DFT-HSE06 predicts that a Sc₄GaGeC₂(112̄0) slab (No. 187) (8.2 Å thick layer) has an E_vac − EF of 2.9 eV.
DFT-HSE06 gives a B19 WIr(110) slab (10.5 Å thick layer) an E_vac − EF of 4.6 eV.
DFT-PBEsol gives a NiCo₂Ge₂(112̄0) slab (No. 187) (3.9 Å thick layer) (remark: not the ground state) an E_vac − EF of 4.8 eV.
DFT-r2SCAN predicts that an AgSn₅(100) slab (No. 65) (5.0 Å thick layer) has an E_vac − EF of 4.6 eV.
MGGAC gives a RhPd₂In₆(112̄0) slab (No. 164) (8.9 Å thick layer) an E_vac − EF of 4.4 eV.
DFT-PBEsol gives the (10-11) surface of Mn2ZnO6 (P-31m) (11.9 Å film) an E_vac − EF of 6.4 eV.
DFT-PBEsol gives a MgSc₂Co(110) slab (No. 123) (4.4 Å thick layer) an E_vac − EF of 3.4 eV.
vdW-DF-C09 predicts that a (010)-cut slab of copper germanium telluride (Cu₂GeTe₃) (about 13 Å thick, with sulfur in place of the outermost tellurium) has an E_vac − EF of 4.8 eV.
PBEsol+SOC gives a Ni₃Fe(110) slab (No. 123) (3.5 Å thick layer) an E_vac − EF of 4.9 eV.
DFT-PBEsol gives a (10-10) film of Mg3RhCu2In3 (about 13 Å thick (on the ordered crystal's own axes)) an E_vac − EF of 4.1 eV.
TM predicts that the (100) surface of Ti3Pt3Ge2Si (Imm2) (6.2 Å film) has an E_vac − EF of 4.3 eV.
optB88-vdW predicts that a 2D sheet of TaPtSe₂Te₂ (No. 6) (1-layer) (remark: doubtful) has an E_vac − EF of 4.5 eV.